DFT results

With ωB97M-V//ωB97X-D3(BJ), we obtain for Br⁺ fragment ion production via e⁻ + TiCl3Br → TiCl3 + Br⁺ + 2e⁻ in the gas phase (remark: not checked against measurements; unsure, as CCSD(T) disagrees) a thermodynamic threshold (T = 0 K) of 14.56 eV.
Calculations on the reaction Si-O + HCl → Si-Cl + H-O of one molecule with one Si-O bond in non-crystalline silicon oxycarbide containing 9 atom % C but no H (simulation cell Si42C10O64) (attack at the Si of one SiO3C1 unit, 1.65 Å bond picked for low saddle-point energy, leaving O shared by 2 Si with a bridging angle of 92°) with r2SCAN+rVV10 (remark: this method missed its lab check on reaction energies; the glass is a bond-switching model) yield a ΔEr with respect to the isolated gas molecule and the empty glass host (exothermic if < 0) of -0.38 eV.